DFT results

Task: estimate the GGA-PBE result for YNiB4 in I4/mmm.
Answer: calculated band gap on the k-point mesh, which may exceed the true gap (0 if below 0.1 eV) 0.00 eV

Q: What does r²SCAN give for Ba2ZrVO6 in I4/mmm?
A: The calculated band gap on the k-point mesh, which may exceed the true gap (0 if below 0.1 eV) is 0.00 eV.

Q: What does r²SCAN give for RbK2MnO3 in C2/m?
A: The calculated band gap on the k-point mesh, which may exceed the true gap (0 if below 0.1 eV) is 0.74 eV.

Q: What does r²SCAN give for CsNi2F5 in Imma?
A: The calculated band gap on the k-point mesh, which may exceed the true gap (0 if below 0.1 eV) is 0.55 eV.